First-principles data

m-hafnium oxide, Ir_{Hf} center, net spin 1 μB at charge -4 and 0 μB at charge -5, in a metastable form at charge -4 | DD-r²SCAN (remark: it has rearranged away from the named sites; one charge is never the lowest (negative U); an unsure charge correction) | transition level above valence band (-4/-5): 5.02 eV | transition level below conduction band (-4/-5): 1.56 eV
Nb on W's site beside a vacancy of S in free-standing monolayer 2H-WS2 | r²SCAN+rVV10+SOC (remark: a carrier spreads over the cell; such values missed their lab check) | transition level above valence band (0/-1): 0.42 eV | transition level below conduction band (0/-1): 1.29 eV | transition level relative to the vacuum level (0/-1): -5.30 eV
ordered Hf₀.₅Zr₀.₅O₂ [Pc], C_{O}–Hᵢ, an ordered alloy, in its lowest form at each charge | DFT-HSE06 (remark: its two charges lie on unlike sites or axes; not checked against measurements) | transition level above valence band (+1/-1): 2.94 eV | pressure coefficient of the transition level's height above the valence band (+1/-1): 2 meV/GPa | pressure coefficient of the transition level's depth below the conduction band (+1/-1): 9 meV/GPa
Ni_Pd in free-standing monolayer penta-PdS₂ | rev-vdW-DF2 (remark: such values missed their lab check) | transition level above valence band (0/-1): 1.70 eV | transition level below conduction band (0/-1): -0.40 eV | transition level relative to the vacuum level (0/-1): -4.08 eV
Au adatom, Se side, on free-standing monolayer Janus 2H-MoSSe | r²SCAN+rVV10+SOC (remark: such values missed their lab check) | transition level above valence band (+1/0): 0.02 eV | transition level below conduction band (+1/0): 1.57 eV | transition level relative to the vacuum level (+1/0): -5.79 eV | transition level above valence band (0/-1): 1.32 eV | transition level below conduction band (0/-1): 0.28 eV | transition level relative to the vacuum level (0/-1): -4.50 eV
an adatom of F on free-standing monolayer 2H-MoS2 | r²SCAN+rVV10+SOC (remark: such values missed their lab check) | transition level above valence band (+1/0): 0.56 eV | transition level below conduction band (+1/0): 1.17 eV | transition level relative to the vacuum level (+1/0): -5.57 eV | transition level above valence band (0/-1): 1.14 eV | transition level below conduction band (0/-1): 0.59 eV | transition level relative to the vacuum level (0/-1): -4.99 eV
an extra Sn atom in amorphous sp²-bonded BN, mean over cells' lowest sites | DFT-r2SCAN (remark: not checked against measurements; the glass is a bond-switching model; the guest binds to a flaw of the glass in some cells; an electronic state is unsure; charge or spin leaves the guest in some cells) | transition level above valence band (+1/0): 1.20 eV
rhombohedral LaAlO3 [R-3c], Cu on Al's site, in its lowest form at each charge | DFT-r2SCAN (remark: not checked against measurements) | transition level above valence band (0/-1): 1.74 eV
wurtzite CdSe [P63mc], Ru on Cd's site | r²SCAN+rVV10 with HSE06 band edges (remark: spin-orbit coupling matters here, and is left out; less sure for a partly filled d or f shell) | transition level above valence band (+2/+1): 0.54 eV | transition level below conduction band (+2/+1): 1.04 eV | transition level above valence band (+1/0): 0.90 eV | transition level below conduction band (+1/0): 0.69 eV
Bi substituting for Te in free-standing monolayer 2H-MoTe₂ | r²SCAN+rVV10 (remark: such values missed their lab check) | transition level above valence band (+1/0): -0.16 eV | transition level below conduction band (+1/0): 1.33 eV | transition level relative to the vacuum level (+1/0): -5.23 eV | transition level above valence band (0/-1): 0.44 eV | transition level below conduction band (0/-1): 0.73 eV | transition level relative to the vacuum level (0/-1): -4.63 eV
CH_S in free-standing monolayer 1T-SnS₂ | dielectric-dependent range-separated hybrid r²SCAN (remark: one charge is never the lowest in HSE06 (negative U); such values missed their lab check) | transition level above valence band (+1/0): 1.80 eV | transition level below conduction band (+1/0): 1.79 eV | transition level relative to the vacuum level (+1/0): -6.23 eV | transition level above valence band (0/-1): 1.54 eV | transition level below conduction band (0/-1): 2.05 eV | transition level relative to the vacuum level (0/-1): -6.49 eV
4H-silicon carbide, Cr_{Si} center, in its lowest form at each charge | DD-r²SCAN (remark: its two charges lie on unlike sites or axes; not checked against measurements) | transition level above valence band (+1/0): 0.13 eV | pressure coefficient of the transition level's height above the valence band (+1/0): 11 meV/GPa | pressure coefficient of the transition level's depth below the conduction band (+1/0): -8 meV/GPa [experimental value: SiC (4H, P63mc): defect level below the conduction band 0.74 eV (for Cr, donor)]
alpha-germanium telluride [R3m], B_{Ge} center | r²SCAN+rVV10 with HSE06 band edges (remark: spin-orbit coupling matters here, and is left out; this method missed its lab check) | transition level above valence band (+1/0): 0.35 eV | transition level below conduction band (+1/0): 0.37 eV
indium gallium zinc oxide [R3m], Ag_{Zn} center | r²SCAN with HSE06 band edges (remark: less sure for a partly filled d or f shell; the host's gap may be too narrow; this method missed its lab check) | transition level above valence band (+1/0): 1.33 eV | transition level below conduction band (+1/0): 1.70 eV | transition level above valence band (0/-1): 2.38 eV | transition level below conduction band (0/-1): 0.65 eV
β-gallium oxide [C2/m], C_{O} center, on the O site with 3 Ga neighbours at a mean 1.91 Å, net spin 1 μB at charge +3 and 0 μB at charge +2, in a metastable form at charge +3 | HISS (remark: it has rearranged away from the named sites; one charge is never the lowest (negative U); this method missed its lab check) | transition level above valence band (+3/+2): 2.27 eV | transition level below conduction band (+3/+2): 3.12 eV
substitutional N at the Cl site in a freestanding β-ZrNCl monolayer | r²SCAN+rVV10 (remark: such values missed their lab check) | transition level above valence band (0/-2): 1.54 eV | transition level below conduction band (0/-2): 0.65 eV | transition level relative to the vacuum level (0/-2): -5.40 eV
sapphire (alumina), N_{O}–v_{O}, in its lowest form at each charge | DD-r²SCAN (remark: not checked against measurements) | transition level above valence band (0/-1): 5.86 eV | pressure coefficient of the transition level's height above the valence band (0/-1): -5 meV/GPa | pressure coefficient of the transition level's depth below the conduction band (0/-1): 55 meV/GPa
wurtzite GaN [P63mc], Sc on Ga's site next to a vacancy of N, net spin 0 μB at charge +1 and 1 μB at charge 0 | HISS (remark: this method missed its lab check) | transition level above valence band (+1/0): 3.12 eV | transition level below conduction band (+1/0): 0.94 eV
zincblende indium antimonide [F4̄3m], Feᵢ center | DFT-HSE06 (remark: an unsure finite-size correction; a lower state may be missing; spin-orbit coupling matters here, and is left out; less sure for a partly filled d or f shell; a charge may not be stable; this method missed its lab check) | transition level above valence band (+2/+1): 0.07 eV | transition level below conduction band (+2/+1): 0.29 eV
an extra Mo atom in amorphous TiO2, mean over cells' lowest sites | DD-PBE0 on r²SCAN geometries (remark: not checked against measurements; a learned potential made the glass; charge or spin leaves the guest in some cells; an electronic state is unsure) | transition level above valence band (+5/+4): 2.91 eV | transition level above valence band (+4/+3): 3.09 eV
interstitial Mo inside the layer in free-standing monolayer 2H-MoSe2 | dielectric-dependent range-separated hybrid r²SCAN (remark: the defect holds the carrier little better than the perfect sheet does; the same atoms are lower as another defect; such values missed their lab check) | transition level above valence band (-1/-2): 2.60 eV | transition level below conduction band (-1/-2): -0.17 eV | transition level relative to the vacuum level (-1/-2): -3.38 eV
ferroelectric LiTaO3 [R3c], interstitial B | DFT-HSE06 (remark: a lower state may be missing; the host's gap is unsure; this method missed its lab check) | transition level above valence band (+3/+1): 4.78 eV | transition level below conduction band (+3/+1): 0.70 eV | transition level above valence band (+1/-1): 5.09 eV | transition level below conduction band (+1/-1): 0.40 eV
hafnon (hafnium silicate), v_{Hf} center, net spin 1 μB at charge -1 and 0 μB at charge -2 | DFT-HSE06 (remark: one charge is never the lowest (negative U)) | transition level above valence band (-1/-2): 1.56 eV | transition level below conduction band (-1/-2): 5.68 eV
β-silicon nitride [P6₃/m], Cᵢ center, net spin 1 μB at charge +3 and 0 μB at charge +2, in a metastable form at charge +2 | HISS (remark: this method missed its lab check) | transition level above valence band (+3/+2): 1.11 eV | transition level below conduction band (+3/+2): 5.52 eV